With r²SCAN+rVV10, we obtain for a short-circuited Ru(0001)/Hf0.5Zr0.5O2(111)/Ru(0001) capacitor with a polar Pca2_1 film (6 cation planes thick, ordered alloy, hcp Ru strained to fit the film, abrupt single-domain model, polarization counted from cubic fluorite, with Pt in place of the metal of the electrode's first plane at its top interface, polarized toward the top interface, at the interface that the polarization points away from) (remark: not checked against measurements) a 2D density of O(film)···Ru(electrode) close contacts of 11.0 per nm², a length of the shortest contact between oxygen in the film and ruthenium in the electrode of 1.98 Å, a mean interfacial bond length between film O and electrode Ru of 2.19 Å, a 2D density of Zr(film)···Ru(electrode) close contacts of 17.7 per nm², a length of the shortest contact between zirconium in the film and ruthenium in the electrode of 2.98 Å and a mean interfacial bond length between film Zr and electrode Ru of 3.45 Å.